Computed values

r2SCAN+D3(BJ) predicts that a sheet of CdTeMoO6 (P-421m) (1 layer) has a CBM effective mass of 1.06 m₀.

r2SCAN+D3(BJ) gives a 2D sheet of rhombohedral In2SeS (R3m) (3L) a CBM effective mass of 0.19 m₀.

r2SCAN+D3(BJ) predicts that a sheet of BiSbTe3 (R3m) (2 layers) has a CBM effective mass of 0.11 m₀.

PBE gives a sheet of HfZrTiSnS8 a CBM effective mass of 0.42 m₀.

LAK gives YScGaAlN4 (P2/m) a CBM effective mass of 0.18 m₀.

mBJ predicts that orthorhombic InAl3Sc6N10 (Amm2) has a CBM effective mass of 0.40 m₀.

PBEsol gives trigonal GaAl3In4P8 (P3m1) a CBM effective mass of 0.18 m₀.

PBEsol predicts that beta-aluminium titanate (Cmcm) has a CBM effective mass of 2.45 m₀.

AM05 predicts that trigonal CdMgO2 (P3m1) has a CBM effective mass of 0.19 m₀.

PBEsol predicts that trigonal NbBaSbO6 (P312) has a CBM effective mass of 0.59 m₀.

PBEsol predicts that WMoTe4 (Pmma) (remark: doubtful) has a CBM effective mass of 0.47 m₀.

PW91 predicts that a 2D sheet of SnGeSe4 (remark: doubtful: the gap is so narrow that the bands may be inverted) has a CBM effective mass of 0.36 m₀.

PBE+D3 predicts that orthorhombic ZnCdMg2O4 (Amm2) has a CBM effective mass of 0.26 m₀.

PBEsol gives LaYTaNbO8 (C2) (remark: doubtful) a CBM effective mass of 1.51 m₀.

PBE+D3 gives a 2D sheet of monoclinic SnSSe (Pm) (1-layer-thick film) (remark: doubtful) a CBM effective mass of 0.34 m₀.

revTPSS predicts that a 2D sheet of trigonal Sn3ZrSe8 (P-3m1) (1-layer-thick film) has a CBM effective mass of 0.33 m₀.

r2SCAN predicts that cubic caesium lead iodide has a CBM effective mass of 0.18 m₀.

r2SCAN gives monoclinic Al2Sc3N5 (C2/m) a CBM effective mass of 0.36 m₀.

PBEsol gives trigonal Pb2MgBr6 (P-31m) a CBM effective mass of 0.35 m₀.

PBE+D3 gives ZnCd3Se4O12 (P-1) a CBM effective mass of 0.71 m₀.

PBEsol predicts that tetragonal NbAlSrBaO6 (I4/mmm) (remark: doubtful) has a CBM effective mass of 0.40 m₀.

LDA predicts that cubic Al4SbAs3 (P-43m) has a CBM effective mass of 0.17 m₀.

PBE+D3(BJ) predicts that a 2D sheet of 3R-molybdenum(IV) selenide (1-layer-thick film) (remark: doubtful) has a CBM effective mass of 0.58 m₀.

PBE predicts that triclinic Zn4Si3GeN8 (P1) has a CBM effective mass of 0.29 m₀.

PBE+D3(BJ) gives orthorhombic GeSeS (Ima2) a CBM effective mass of 0.50 m₀.

r2SCAN+D3(BJ) predicts that a sheet of InTeI (P21/c) (2 layers) has a CBM effective mass of 0.79 m₀.

MS2 predicts that ilmenite CdSnO3 (R-3) has a CBM effective mass of 0.18 m₀.

rev-vdW-DF2 predicts that monoclinic Hf3S4Se2 (C2/m) (remark: doubtful) has a CBM effective mass of 0.52 m₀.

r2SCAN gives monoclinic Na4Se5S (Cm) (remark: doubtful) a CBM effective mass of 0.43 m₀.

PBE predicts that tetragonal Cd5S3Te2 (I-4m2) has a CBM effective mass of 0.07 m₀.

PBEsol gives tetragonal Au2Cs2I5Cl (I4mm) a CBM effective mass of 0.16 m₀.

PBE predicts that monoclinic Pb5S2Se3 (C2/m) (remark: doubtful) has a CBM effective mass of 0.14 m₀.